Calculated properties

formula; symmetry; case; functional; remark; result; observed
RbSrBiBr6; P312, No. 149; -; PBEsol; -; volume 41 Å³/atom; -
monoclinic Cu2GeS3; Cc; -0.8% uniaxial strain along [001]; r2SCAN; -; "energy relative to the unstrained cell 0.352 meV/atom; uniaxial stress, positive in tension -0.770 GPa"; -
BaMoO4; I4_1/amd, No. 141; -; r2SCAN; -; "lattice constant a 8.018 Å; lattice constant c 7.139 Å; density 4.302 g/cm³; mean distance to the nearest neighbour 1.925 Å"; BaMoO4 (I41/a): density = 4.975 g/cm³ (298 K)
Ba2PbS3; P-3m1, No. 164; -; r2SCAN; doubtful; hole mass (harmonic mean over directions) 0.559 m_e; -
RbSiH2; C2, No. 5; under biaxial strain of -1% in the (100) plane; PET-MAD-S 1.6+D3(BJ) (machine-learned potential); -; volume 24 Å³/atom; -
SnGe3Te4; P3m1, No. 156; -; PET-OMat-S (machine-learned potential); doubtful: it includes the strain energy of another functional's geometry; formation energy -0.1 eV/atom; -
Rb2ScInIBr5; P1, No. 1; -; r2SCAN+D3(BJ)-ATM+SOC; -; formation energy -1.9 eV/atom; -
GaAlSb2; P2/m, No. 10; -; mBJ; -; hole mass (harmonic mean over directions) 0.232 m_e; -
SnPb3SSe2Te; Pmm2, No. 25; -; HSE06; doubtful: the gap is so narrow that the bands may be inverted; electron effective mass 0.14 m_e; -
ScGe2; Cmcm, No. 63; +3.6% axial strain along [001] at fixed cross-section; r2SCAN; -; "mean distance to the nearest neighbour 2.728 Å; shortest distance from Ge to its first shell of neighbours 2.581 Å; longest distance from Ge to its first shell of neighbours 3.071 Å"; -
NaAl2S3I; Cm, No. 8; -; mBEEF; doubtful: the cell may not be fully relaxed; volume 27 Å³/atom; -
TaWCo6; P4/mmm; -; r2SCAN; -; resistivity at 300 K 14 μΩ cm; -